First-principles data

- wurtzite gallium nitride (P63mc, hexagonal), As–B complex (As_N–B_Ga), charge +1, spin 1/2, about Cs symmetry, nucleus: As with 1 B at 2.22 Å and 3 Ga at 2.30 to 2.31 Å, part of the defect and with the most spin: HSE06 (remark: the isotropic part lacks core polarization; in a test radical the isotropic part was over 25% off the all-electron value) smallest-magnitude principal value of the ⁷⁵As hyperfine tensor -42.8 MHz, intermediate-magnitude principal value of the ⁷⁵As hyperfine tensor -43.1 MHz, ⁷⁵As principal hyperfine coupling constant of largest magnitude 459 MHz
- tetragonal germanium dioxide, As–Si complex (As_Ge–Si_Ge), charge 0, spin 1/2, about C2v symmetry, nucleus: As with 6 O at 1.94 to 1.95 Å, part of the defect and with the most spin: HSE06 (remark: this charge is never the stable one; the isotropic part lacks core polarization; in a test radical the isotropic part was over 25% off the all-electron value) smallest-magnitude principal value of the ⁷⁵As hyperfine tensor 8179 MHz, intermediate-magnitude principal value of the ⁷⁵As hyperfine tensor 8188 MHz, ⁷⁵As principal hyperfine coupling constant of largest magnitude 8192 MHz
- zinc-blende gallium arsenide (F-43m, cubic), Si–vacancy complex (Si_Ga–V_Ga), charge -1, spin 1/2, about C1 symmetry, nucleus: As with 3 Ga at 2.45 Å, with the most spin: HSE06 (remark: the isotropic part lacks core polarization; in a test radical the isotropic part was over 25% off the all-electron value) smallest-magnitude principal value of the ⁷⁵As hyperfine tensor 283 MHz, intermediate-magnitude principal value of the ⁷⁵As hyperfine tensor 285 MHz, ⁷⁵As principal hyperfine coupling constant of largest magnitude 741 MHz